Calculated properties

Crystal  Space group  Theory  Formation energy per atom [eV per atom]
monoclinic IrCoCa$_3$O$_6$  C2/c  r2SCAN+U  -2.3